First-principles data

non-crystalline InGaZnO₄ formed by cooling at 270 kelvin per picosecond, O atom (of a hydroxyl; neighbours Ga at 2.02 Å (which has 5 O), Zn at 2.07 Å (5 O), In at 2.23 Å (5 O); H at 0.974 Å; 0.97 Å from the defect) at interstitial H (charge +1; as a hydroxyl; nearest metals Zn at 2.6 Å, Ga at 2.7 Å, In at 2.7 Å, Zn at 2.7 Å and Zn at 2.8 Å) / r²SCAN (remark: such values missed their lab check; a learned potential made the glass) / electric quadrupole coupling constant C_Q of the O-17 nucleus: -6.04 MHz / asymmetry parameter of the nuclear quadrupole interaction: 0.40
a-InGaZnO (In:Ga:Zn = 10:1:1), O atom (bonded to 4 In; 3.02 Å from the defect) (the higher in coupling of 2 such) at an O vacancy (charge +2; the missing O was bonded to 4 In; nearest metals In at 2.1 Å, In at 2.3 Å, In at 2.7 Å, In at 2.9 Å and In at 3.2 Å) / r²SCAN (remark: such values missed their lab check; a learned potential made the glass) / electric quadrupole coupling constant C_Q of the O-17 nucleus: 3.34 MHz / asymmetry parameter of the nuclear quadrupole interaction: 0.66
a-InGaZnO (In:Ga:Zn = 2:1:1), O atom (bonded to 2 In and 1 Zn; to 3 In and 1 Zn without the defect; 3.81 Å from the defect) at an O vacancy holding one H (charge -1; as H on metal; the missing O was bonded to 4 In; nearest metals In at 1.9 Å, In at 2.4 Å, In at 2.7 Å, In at 2.9 Å and In at 3.5 Å) / LAK on r²SCAN geometries (remark: such values missed their lab check; a learned potential made the glass; it may ionize in a larger cell; metals trap two of the electrons, and in HSE06 such forms are almost never as stable as charge +1; the sign means little, as η is near 1) / electric quadrupole coupling constant C_Q of the O-17 nucleus: 3.27 MHz
a-InGaZnO (In:Ga:Zn = 2:3:1), O atom (bonded to 2 Ga and 2 Zn; 2.54 Å from the defect) at an O vacancy holding two H (charge 0; as two H on metals; the missing O was bonded to 1 In and 2 Ga; nearest metals Ga at 1.8 Å, In at 2.1 Å, Ga at 2.5 Å, Zn at 3.3 Å and Ga at 3.4 Å) / LAK on r²SCAN geometries (remark: such values missed their lab check; a learned potential made the glass) / electric quadrupole coupling constant C_Q of the O-17 nucleus: -1.97 MHz
In-Ga-O in the amorphous phase (In:Ga at. ratio 1:1), O atom (bonded to 3 In and 1 Ga at 1.84 to 2.23 Å), defect-free, melt-quenched sample 3 / LAK on r²SCAN geometries (remark: such values missed their lab check; a learned potential made the glass) / electric quadrupole coupling constant C_Q of the O-17 nucleus: -2.40 MHz
In-Zn-O in the amorphous phase (In:Zn at. ratio 1:3), O atom (neighbours Zn at 1.95 Å (which has 4 O), Zn at 2.07 Å (4 O), Zn at 2.08 Å (4 O), In at 2.11 Å (5 O); 2.44 Å from the defect) at an O vacancy (charge 0; the missing O was bonded to 3 In and 1 Zn; nearest metals In at 2.0 Å, In at 2.0 Å, In at 2.7 Å, Zn at 2.7 Å and Zn at 2.9 Å) / HSE06 on r²SCAN geometries (remark: such values missed their lab check; a learned potential made the glass; it may ionize in a larger cell) / electric quadrupole coupling constant C_Q of the O-17 nucleus: 2.15 MHz / asymmetry parameter of the nuclear quadrupole interaction: 0.25
Ga-Zn-O in the amorphous phase (Ga:Zn at. ratio 1:5), O atom (bonded to 2 Ga and 2 Zn; 3.23 Å from the defect) at an O vacancy holding one H (charge -1; as H on metal; the missing O was bonded to 4 Zn; nearest metals Zn at 1.4 Å, Zn at 1.6 Å, Zn at 1.8 Å, Zn at 2.2 Å and Zn at 3.6 Å) / LAK on r²SCAN geometries (remark: such values missed their lab check; a learned potential made the glass; metals trap two of the electrons, and in HSE06 such forms are almost never as stable as charge +1) / electric quadrupole coupling constant C_Q of the O-17 nucleus: 2.21 MHz
amorphous In-Ga-Zn oxide (In:Ga:Zn = 1:3:2), O atom (bonded to 2 Ga and 1 Zn; 3.53 Å from the defect) at interstitial H (charge +1; as a hydroxyl; nearest metals Ga at 2.5 Å, Zn at 2.6 Å, Zn at 2.6 Å, Zn at 2.7 Å and Zn at 2.7 Å) / r²SCAN (remark: such values missed their lab check; a learned potential made the glass) / electric quadrupole coupling constant C_Q of the O-17 nucleus: 4.81 MHz / asymmetry parameter of the nuclear quadrupole interaction: 0.48